DFT results

H3O⁺-assisted cleavage of the Si–N bond by HF in water for the Si(NH2)3-N(CH3)SiH3 cluster model of SiCN (3 further explicit waters, etchant at 1 mol/L, its parts already together, associative path) was studied in r2SCAN-D4/SMD//B3LYP-D4 (remark: this method missed its lab check), where its ΔG(INT1, adduct) at 25 °C relative to separated reactants equals -53.8 kJ mol⁻¹, its ΔG‡ of TS2 (2 H transfers) measured from the separated reactants at 25 °C equals -56.5 kJ mol⁻¹, its G(INT2, adduct) − G(separated reactants) at 25 °C equals -100.6 kJ mol⁻¹ and its Int3 adduct free energy vs. free reactants (25 °C) equals -99.3 kJ mol⁻¹.
free-standing monolayer h-BN with a Stone-Wales defect and one adsorbed Re atom (where it lands from above) was studied in r2SCAN+rVV10 (remark: this method missed its lab check), where its out-of-plane position relative to the sheet centre plane equals 1.44 Å.
fluorinated α-Al2O3(0001) (5.1 nm⁻² terminal F, 5.1 nm⁻² bridging F) with adsorbed HBr (coverage 0.73 per nm², intact) was studied in r2SCAN+rVV10, where its net Bader charge of the adsorbate equals 0.02 e and its adsorption-induced change in vacuum level, ΔE_vac equals -0.57 eV.
Within rev-vdW-DF2//r2SCAN+rVV10, GaMe3 adsorbed on InP(100)-(2×2), ending in P dimers with one H each (coverage 0.72 per nm², reacted: split into GaC2H6 (on P) and CH3 (on P), 1 Ga-C bond opened) (remark: not checked against measurements; other products may be lower) is found to have a reactive adsorption energy E_ads vs. gas-phase adsorbate (more negative = stronger binding) of -1.82 eV.
Al-site Na in cubic aluminum antimonide in #216 (charge -2, no free-carrier scattering) was studied in r2SCAN + T-matrix and Boltzmann transport (remark: this method missed its lab check on dopants that give free carriers; the defect's scattering is probably a little low), where its phonon thermal conductivity at 300 K and a defect density of 1 × 10¹⁷ cm⁻³ equals 62.3 W/(m·K), its lattice thermal conductivity (LTC) with 1 × 10^18 defects/cm^3 at T = 300 K equals 58.7 W/(m·K), its κ_lat(300 K) at a defect concentration of 1×10¹⁹ cm⁻³ equals 42.6 W/(m·K), its lattice heat conductivity for 1 × 10²⁰ defects per cubic centimetre at 300 K equals 17.0 W/(m·K) and its lattice thermal conductivity at 300 K for a defect concentration of 1 × 10²¹ cm⁻³ equals 5.51 W/(m·K).
Si–N bond cleavage in the silicon nitride cluster model Si(NHSiH3)(NH2)2-NH2 by HF with HCl in aqueous solution (3 further explicit waters, etchant at 1 mol/L, its parts already together, associative path) was studied in r2SCAN-D4/SMD//B3LYP-D4 (remark: this method missed its lab check), where its G(TS3, 2 H transfers) − ΣG(isolated reactants) at 25 °C equals -86.3 kJ mol⁻¹, its Gibbs free energy of the fifth intermediate (adduct) relative to the separated reactants at 25 °C equals -90.4 kJ mol⁻¹, its Gibbs energy of the Si–F bond-forming transition state TS4 referenced to infinitely separated reactants at 25 °C equals -73.1 kJ mol⁻¹, its INT6 adduct free energy at 25 °C referenced to infinitely separated reactants equals -152.5 kJ mol⁻¹, its relative Gibbs energy of transition state 5 (Si–N scission, 25 °C, separated reactants = 0) equals -120.6 kJ mol⁻¹ and its G(product complex) − G(separated reactants) at 25 °C equals -152.8 kJ mol⁻¹.
3C-SiC (F-43m) at a substitutional Se doping level of 7.6×10²⁰/cm³ (1.56% of C sites) (periodic array of neutral dopants, at the undoped r2SCAN lattice, no spin-orbit coupling) was studied in r²SCAN (remark: not checked against measurements), where its energy shift of the top of the valence band on doping, with the cores of the host atoms lined up equals -0.039 eV, its unfolded spectral weight of the valence band maximum equals 98 %, its percentage contribution of selenium to the valence band maximum (VBM) equals 0.9 %, its doping-induced conduction band edge shift (aligned at the host cores) equals -0.119 eV, its spectral weight retained by the conduction band edge equals 98 % and its Se contribution to the conduction band minimum equals 1.7 %.
Within r2SCAN+rVV10, a polar o-phase (Pca21) Hf0.5Zr0.5O2 (001) film with 6 layers of metal ions and vacuum on both sides (polar axis c, Hf and Zr in alternate planes, with 2 H2O taken up on each face per 26 Å² cell, faces named by its polarization as cut) (remark: not checked against measurements; the film left that phase as it relaxed, and what it became depends on the search; sensitive to the arrangement of H; the k-mesh can miss a band edge) is found to have a surface ionization energy at the positive end of the polarization of 5.06 eV, an IP on the negative side of the polarization of 5.49 eV, an electron affinity of the positive polar surface of 0.62 eV and an electron affinity of the negative polar surface of 1.05 eV.